According to r2SCAN+rVV10, a Mn dopant on a Sc site (MnSc) (site 2 of 2) in Ba$_{3}$O$_{9}$Sc$_{4}$ in R$\bar{3}$m (1 in every 12 substituted) has a cell spin magnetic moment of 4 μB and a largest atomic spin magnetic moment of 3.423 μB.
According to LDA, a neutral Sb monovacancy (VSb) in Mg$_{2}$O$_{6}$SbSc in R3 (40-atom simulation cell) has a cell spin magnetic moment of 5 μB and a largest atomic spin magnetic moment of 0.719 μB.